Computed values

[ωB97M-V/SMD//B3LYP-D4] H₃PO₄-assisted hydrolysis of the Si–N bond of SiF₂-NH in the SiF₂NH(SiH₂NH)₃ ring (a silicon nitride cluster model) in aqueous solution, explicit solvation by 3 further H2O, 1 mol dm⁻³ etchant, by an associative mechanism (remark: this method missed its lab check): ΔE_elec of the reactant complex vs. separated reactants = -39.8 kJ/mol, electronic energy of the first transition state (Si-O bond formation) relative to the separated reactants = -30.5 kJ/mol, electronic energy of formation of the first intermediate (adduct) from the isolated reactants = -48.1 kJ/mol, electronic energy of TS2 (H transfer) relative to the separated reactants = -37.9 kJ/mol, electronic energy change on forming the second intermediate (an adduct) from the isolated reactants = -73.5 kJ/mol, electronic energy of the third transition state (formation of the Si–O bond) with respect to the isolated reactants = -46.0 kJ/mol
[ωB97M-V/SMD//B3LYP-D4] breaking of the W-O bond in a cluster model of WO₃, WO₂(OH)-OWO₂OH, on reaction with F⁻ in the aqueous phase, 1 further explicit water, [etchant] = 1 M, path with the metal binding the incoming group first (remark: this method missed its lab check; includes the metal's uptake of water; the metal may hold too few waters; with so few waters the separated reactants lie too high, so the etchant seems too reactive; forms with a further bridge, which can be much lower, were left out): ΔE_elec of the reactant complex vs. separated reactants = -118.0 kJ/mol, electronic energy of the first transition state (W–F bond formation with hydrogen transfer) with respect to the isolated reactants = -107.0 kJ/mol, electronic energy of the pre-cleavage intermediate bearing a new non-water ligand on the metal, referenced to the free reactants = -166.6 kJ/mol, electronic energy of the second transition state relative to the separated reactants (W-O forms, W-O breaks and H transfer) = -112.1 kJ/mol, electronic energy of the post-reaction complex with respect to the separated reactants = -121.8 kJ/mol
[ωB97M-V/SMD//B3LYP-D4] aqueous-phase Si–N bond scission in the SiCN cluster model Si(CH₂SiH₃)(OH)₂-NHSiH₃ by HF in the presence of H₃PO₄, 3 additional explicit water molecules, 1 M preassociated etchant, associative pathway (remark: this method missed its lab check): ΔE_elec of the reactant complex vs. separated reactants = -46.9 kJ/mol, electronic energy of the first transition state (Si–F bond formation with hydrogen transfer) with respect to the isolated reactants = -32.3 kJ/mol, E_elec rel. to isolated reactants (INT, adduct) = -95.1 kJ/mol, TS2 electronic energy (Si-N bond breaks, vs. free reactants) = -78.5 kJ/mol, electronic energy of the post-reaction complex with respect to the separated reactants = -129.5 kJ/mol
[ωB97M-V/SMD//B3LYP-D4] breaking of the Si-O bond in a cluster model of SiGe, SiH₂(GeH₃)-OH, on reaction with HF in the aqueous phase, explicit solvation by 3 further H2O, 1 mol dm⁻³ etchant, by an associative mechanism (remark: this method missed its lab check): ΔE_elec of the reactant complex vs. separated reactants = -29.8 kJ/mol, ΔE_el(separated reactants → TS1, Si–F formation + 2 H transfers) = -0.1 kJ/mol, electronic energy of formation of the first intermediate (adduct) from the isolated reactants = -1.7 kJ/mol, relative electronic energy of TS2 (2 H transfers, separated reactants as zero) = -3.3 kJ/mol, electronic energy change on forming the second intermediate (an adduct) from the isolated reactants = -48.5 kJ/mol, electronic energy of the post-reaction complex with respect to the separated reactants = -45.5 kJ/mol
[ωB97M-V/SMD//B3LYP-D4] aqueous cleavage of the Si-O bond of Si(OH)3-OC2H5 (a cluster model of deposited SiO2) by HF with H3O⁺, 3 additional explicit water molecules, 1 M preassociated etchant, associative pathway (remark: this method missed its lab check): ΔE_elec of the reactant complex vs. separated reactants = -49.4 kJ/mol, ΔE_el(separated reactants → TS1, Si–F formation + 3 H transfers) = -13.8 kJ/mol, E_elec rel. to isolated reactants (INT, adduct) = -78.6 kJ/mol, TS2 electronic energy (Si-O bond breaks, vs. free reactants) = -57.6 kJ/mol, electronic energy of the post-reaction complex with respect to the separated reactants = -87.9 kJ/mol
[ωB97M-V/SMD//B3LYP-D4] breaking of the Al-P bond in a cluster model of AlP, Al(OH)₂(H₂O)-PH₂, on reaction with H₃PO₄ in the aqueous phase, with 3 extra explicit water molecules and 1 M etchant, route where the new group first attaches to the metal (remark: this method missed its lab check; includes the metal's uptake of water; the metal may hold too few waters): ΔE_elec of the reactant complex vs. separated reactants = -82.2 kJ/mol, electronic energy of the first transition state (Al–O bond formation with hydrogen transfer) with respect to the isolated reactants = -56.8 kJ/mol, ΔE_elec of Int1 (incoming non-aqua ligand coordinated to the metal, bond not yet cleaved) relative to infinitely separated reactants = -68.6 kJ/mol, relative electronic energy of TS2 (3 H transfers, separated reactants as zero) = -64.1 kJ/mol, electronic energy of IM2 (uncleaved, with a new non-water group attached to the metal) relative to the sum of the isolated reactant energies = -124.5 kJ/mol, relative electronic energy of TS3 (H transfer, separated reactants set to zero) = -73.3 kJ/mol
[ωB97M-V/SMD//B3LYP-D4] aqueous cleavage of the Si-H bond of SiH2(NH2)-H (a cluster model of hydrogen-rich nitride or polysilazane) by HF, explicit solvation by 3 further H2O, 1 mol dm⁻³ etchant, by an associative mechanism (remark: this method missed its lab check): ΔE_elec of the reactant complex vs. separated reactants = -35.6 kJ/mol, electronic energy of the first transition state (Si-F bond formation) relative to the separated reactants = -31.0 kJ/mol, electronic energy of formation of the first intermediate (adduct) from the isolated reactants = -103.2 kJ/mol, electronic energy of TS2 (Si–O bond formation) relative to separated reactants = -53.6 kJ/mol, electronic energy change on forming the second intermediate (an adduct) from the isolated reactants = -64.7 kJ/mol, electronic energy of the third transition state relative to the separated reactants (Si-H breaks and 3 H transfers) = -4.3 kJ/mol
[ωB97M-V/SMD//B3LYP-D4] silicon nitride Si-N scission by OH⁻ with N(CH₃)₄⁺ (aqueous, cluster model Si(NH₂)₂(OH)-NH₂), 3 additional explicit water molecules, 1 M preassociated etchant, associative pathway (remark: this method missed its lab check): ΔE_elec of the reactant complex vs. separated reactants = -66.6 kJ/mol, electronic energy of the first transition state (Si–O bond formation with hydrogen transfer) with respect to the isolated reactants = -8.2 kJ/mol, electronic energy of formation of the first intermediate (adduct) from the isolated reactants = -53.4 kJ/mol, electronic energy of TS2 (H transfer) relative to the separated reactants = -33.5 kJ/mol, electronic energy change on forming the second intermediate (an adduct) from the isolated reactants = -66.7 kJ/mol, electronic energy change from the separated reactants to the third transition state, in which the Si–N bond is cleaved and H is transferred = -60.7 kJ/mol
[ωB97M-V/SMD//B3LYP-D4] the aqueous cleavage of the Si-O bond of Si(CH3)(OH)2-OSiH3 (a cluster model of a low-k organosilicate) by H3PO4, no further explicit waters, etchant at 1 mol/L, direct path with no adduct (remark: this method missed its lab check): ΔE_elec of the reactant complex vs. separated reactants = -44.1 kJ/mol, electronic energy of the transition state relative to the separated reactants (Si-O forms, Si-O breaks and H transfer) = 36.8 kJ/mol, electronic energy of the post-reaction complex with respect to the separated reactants = -32.9 kJ/mol
[ωB97M-V/SMD//B3LYP-D4] the aqueous oxidation of the Si-Si bond of SiH-Si at a corner of a ten-atom cage cut from silicon and capped with H, as on a (111) face (a cluster model of silicon) by H2O2 with NH3, 3 further explicit waters, etchant at 1 mol/L, its parts already together, multistep oxidation (remark: this method missed its lab check): ΔE_elec of the reactant complex vs. separated reactants = -27.5 kJ/mol, electronic energy of the first transition state (Si-O bond formation) relative to the separated reactants = 0.5 kJ/mol, ΔE_INT with the bond unbroken vs. separated reactants = -15.3 kJ/mol, electronic energy of the second transition state relative to the separated reactants (Si-O forms, Si-Si breaks and O-O breaks) = 13.9 kJ/mol, electronic energy of the post-reaction complex with respect to the separated reactants = -500.2 kJ/mol
[ωB97M-V/SMD//B3LYP-D4] Si–O bond cleavage in Si(OSiH₃)(OH)F-OSiH₃ (SiO₂ cluster model) by two HF molecules in aqueous solution, 3 additional explicit water molecules, 1 M preassociated etchant, associative pathway (remark: this method missed its lab check): ΔE_elec of the reactant complex vs. separated reactants = -42.2 kJ/mol, electronic energy of the first transition state (Si-F bond formation) relative to the separated reactants = -27.8 kJ/mol, electronic energy of formation of the first intermediate (adduct) from the isolated reactants = -47.4 kJ/mol, relative electronic energy of TS2 (3 H transfers, separated reactants as zero) = -23.8 kJ/mol, electronic energy change on forming the second intermediate (an adduct) from the isolated reactants = -30.9 kJ/mol, electronic energy of the third saddle point (Si-O breaking) relative to the separated-reactant limit = -27.6 kJ/mol
[ωB97M-V/SMD//B3LYP-D4] the aqueous cleavage of the Si-N bond of Si(NH2)3-NH2 (a cluster model of silicon nitride) by water, 4 further explicit waters, in pure water, associative path (remark: this method missed its lab check): ΔE_elec of the reactant complex vs. separated reactants = -46.2 kJ/mol, electronic energy of the first transition state (Si-O bond formation) relative to the separated reactants = 17.6 kJ/mol, electronic energy of formation of the first intermediate (adduct) from the isolated reactants = -79.3 kJ/mol, electronic energy change on forming the second intermediate (an adduct) from the isolated reactants = -76.6 kJ/mol, TS2 electronic energy (Si-N bond breaks, vs. free reactants) = -67.0 kJ/mol, electronic energy of the post-reaction complex with respect to the separated reactants = -127.0 kJ/mol
[ωB97M-V/SMD//B3LYP-D4] aqueous-phase reaction of OH⁻ with SiH(SiH₃)₂-SiH₃ (Si cluster model) that breaks the Si-Si bond, explicit solvation by 6 further H2O, 1 mol dm⁻³ etchant, by an associative mechanism (remark: this method missed its lab check): ΔE_elec of the reactant complex vs. separated reactants = -19.6 kJ/mol, electronic energy of the first transition state (Si-O bond formation) relative to the separated reactants = -10.3 kJ/mol, electronic energy of formation of the first intermediate (adduct) from the isolated reactants = -27.7 kJ/mol, electronic energy at the second saddle point (breaking Si···Si bond) with the separated reactants taken as zero = -0.6 kJ/mol, electronic energy of the second intermediate (bond cleaved, new group on the central atom) relative to the separated reactants = -10.8 kJ/mol, relative electronic energy of TS3 (H transfer, separated reactants set to zero) = -2.1 kJ/mol
[ωB97M-V/SMD//B3LYP-D4] breaking of the Si-O bond in a cluster model of SiO₂, Si(OH)₂F-OSi(OH)₃, on reaction with HF in the aqueous phase, explicit solvation by 6 further H2O, 1 mol dm⁻³ etchant, by an associative mechanism (remark: this method missed its lab check): ΔE_elec of the reactant complex vs. separated reactants = -78.2 kJ/mol, electronic energy of the first transition state (Si-F bond formation) relative to the separated reactants = -60.7 kJ/mol, electronic energy of formation of the first intermediate (adduct) from the isolated reactants = -88.5 kJ/mol, electronic energy of TS2 (H transfer) relative to the separated reactants = -49.5 kJ/mol, electronic energy change on forming the second intermediate (an adduct) from the isolated reactants = -53.8 kJ/mol, electronic energy of the third saddle point (Si-O breaking) relative to the separated-reactant limit = -53.4 kJ/mol
[ωB97M-V/SMD//B3LYP-D4] Si-N bond breaking by HF(aq) plus H₃O⁺(aq) in SiCN modeled as a SiF₃-N(CH₃)₂ cluster, 3 additional explicit water molecules, 1 M preassociated etchant, associative pathway (remark: this method missed its lab check): ΔE_elec of the reactant complex vs. separated reactants = -30.4 kJ/mol, ΔE_el(separated reactants → TS1, Si–F formation + 2 H transfers) = -30.7 kJ/mol, electronic energy of formation of the first intermediate (adduct) from the isolated reactants = -143.7 kJ/mol, electronic energy of TS2 (Si–O bond formation) relative to separated reactants = -125.7 kJ/mol, electronic energy change on forming the second intermediate (an adduct) from the isolated reactants = -165.9 kJ/mol, electronic energy change from the separated reactants to the third transition state, in which the Si–N bond is cleaved and H is transferred = -83.0 kJ/mol
[ωB97M-V/SMD//B3LYP-D4] the aqueous cleavage of the Si-N bond of Si(NHSiH3)(OH)2-NHSiH3 (a cluster model of silicon nitride) by HF with H3PO4, 3 further explicit waters, etchant at 1 mol/L, its parts already together, associative path (remark: this method missed its lab check): ΔE_elec of the reactant complex vs. separated reactants = -57.3 kJ/mol, electronic energy of the first transition state (Si–F bond formation with hydrogen transfer) with respect to the isolated reactants = -36.4 kJ/mol, E_elec rel. to isolated reactants (INT, adduct) = -90.2 kJ/mol, TS2 electronic energy (Si-N bond breaks, vs. free reactants) = -65.8 kJ/mol, electronic energy of the post-reaction complex with respect to the separated reactants = -124.9 kJ/mol
[ωB97M-V/SMD//B3LYP-D4] aqueous cleavage of the Si-Si bond of SiF3-SiH2CH3 (a cluster model of carbon-doped silicon) by water, microsolvated by 3 additional waters, in pure water, associative channel (remark: this method missed its lab check): ΔE_elec of the reactant complex vs. separated reactants = -24.7 kJ/mol, electronic energy of the first transition state (Si-O bond formation) relative to the separated reactants = -20.8 kJ/mol, electronic energy of formation of the first intermediate (adduct) from the isolated reactants = -26.2 kJ/mol, electronic energy of TS2 (Si–O bond formation) relative to separated reactants = -7.0 kJ/mol, electronic energy change on forming the second intermediate (an adduct) from the isolated reactants = -17.3 kJ/mol, electronic energy of the third transition state relative to the separated reactants (Si-Si breaks and H transfer) = 88.6 kJ/mol
[ωB97M-V/SMD//B3LYP-D4] aqueous cleavage of the Sn-O bond of Sn(CH3)(OH)2-OSn(OH)2CH3 (a cluster model of a tin-oxo resist) by water, neat H₂O, hydrolytic route, 3 added explicit H₂O (remark: this method missed its lab check; includes the metal's uptake of water; the metal may hold too few waters; forms with a further bridge, which can be much lower, were left out): ΔE_elec of the reactant complex vs. separated reactants = -78.6 kJ/mol, ΔE‡ for Sn–O cleavage relative to separated reactants = -57.8 kJ/mol, electronic energy of the post-reaction complex with respect to the separated reactants = -65.6 kJ/mol
[ωB97M-V/SMD//B3LYP-D4] Si–N bond-breaking reaction between HF₂⁻ and a cluster mimicking silicon nitride (Si(NH₂)₃-NH₂) under aqueous conditions, explicit solvation by 6 further H2O, 1 mol dm⁻³ etchant, by an associative mechanism (remark: this method missed its lab check): ΔE_elec of the reactant complex vs. separated reactants = -63.5 kJ/mol, electronic energy of the first transition state (Si-F bond formation) relative to the separated reactants = -49.9 kJ/mol, E_elec rel. to isolated reactants (INT, adduct) = -107.7 kJ/mol, TS2 electronic energy (Si-N bond breaks, vs. free reactants) = -66.1 kJ/mol, electronic energy of the post-reaction complex with respect to the separated reactants = -111.5 kJ/mol
[ωB97M-V/SMD//B3LYP-D4] Si–H bond-breaking reaction of the model silicon cluster Si(SiH₃)₃-H with HF₂⁻ in water, explicit solvation by 4 further H2O, 1 mol dm⁻³ etchant, by an associative mechanism (remark: this method missed its lab check): ΔE_elec of the reactant complex vs. separated reactants = -25.5 kJ/mol, ΔE_el(separated reactants → TS1, Si–F formation + 2 H transfers) = 20.4 kJ/mol, E_elec rel. to isolated reactants (INT, adduct) = 13.1 kJ/mol, E_elec of the Si–H cleavage/H-transfer transition state TS2 relative to the sum of the isolated reactant energies = 61.6 kJ/mol, electronic energy of the post-reaction complex with respect to the separated reactants = -65.8 kJ/mol
[ωB97M-V/SMD//B3LYP-D4] aqueous cleavage of the Si-N bond of Si(OSiH3)(NH2)2-NHSiH3 (a cluster model of silicon oxynitride) by HO2⁻ (keeping its O-O bond), explicit solvation by 3 further H2O, 1 mol dm⁻³ etchant, by an associative mechanism (remark: this method missed its lab check): ΔE_elec of the reactant complex vs. separated reactants = -44.9 kJ/mol, electronic energy of the first transition state (Si-O bond formation) relative to the separated reactants = -31.8 kJ/mol, electronic energy of formation of the first intermediate (adduct) from the isolated reactants = -64.0 kJ/mol, electronic energy of TS2 (H transfer) relative to the separated reactants = -29.4 kJ/mol, electronic energy change on forming the second intermediate (an adduct) from the isolated reactants = -38.0 kJ/mol, electronic energy of the third saddle point (Si-N breaking) relative to the separated-reactant limit = -30.3 kJ/mol
[ωB97M-V/SMD//B3LYP-D4] Si–N bond-breaking reaction between HF₂⁻ and a cluster mimicking silicon nitride (Si(OH)₃-NHSiH₃) under aqueous conditions, explicit solvation by 4 further H2O, 1 mol dm⁻³ etchant, by an associative mechanism (remark: this method missed its lab check): ΔE_elec of the reactant complex vs. separated reactants = -44.3 kJ/mol, electronic energy of the first transition state (Si–F bond formation with hydrogen transfer) with respect to the isolated reactants = -20.1 kJ/mol, electronic energy of formation of the first intermediate (adduct) from the isolated reactants = -43.6 kJ/mol, electronic energy of TS2 (H transfer) relative to the separated reactants = -22.8 kJ/mol, electronic energy change on forming the second intermediate (an adduct) from the isolated reactants = -84.0 kJ/mol, electronic energy of the third saddle point (Si-N breaking) relative to the separated-reactant limit = -72.0 kJ/mol
[ωB97M-V/SMD//B3LYP-D4] acid hydrolysis of the Ti–O bond in the TiO₂ cluster model Ti(OH)₃-OTi(OH)₃ by aqueous H₃O⁺, 3 more waters included explicitly, 1 mol dm⁻³ etchant, proceeds by hydrolysis (remark: this method missed its lab check; includes the metal's uptake of water; the metal may hold too few waters; forms with a further bridge, which can be much lower, were left out): ΔE_elec of the reactant complex vs. separated reactants = -102.1 kJ/mol, ΔE‡ for Ti–O cleavage relative to separated reactants = -66.0 kJ/mol, electronic energy of the post-reaction complex with respect to the separated reactants = -75.1 kJ/mol
[ωB97M-V/SMD//B3LYP-D4] HCl-assisted aqueous H₂O₂ oxidation of Si-H in the Si(OSiH₃)₂(SiH₃)-H model cluster of native silicon oxide, one-step oxidation mechanism, with 3 additional explicit waters, etchant as a preformed complex at 1 M (remark: this method missed its lab check): ΔE_elec of the reactant complex vs. separated reactants = -30.4 kJ/mol, electronic energy of the transition state relative to the separated reactants (Si-O forms, H-O forms, Si-H breaks, O-O breaks and 2 H transfers) = 68.7 kJ/mol, electronic energy of the post-reaction complex with respect to the separated reactants = -504.3 kJ/mol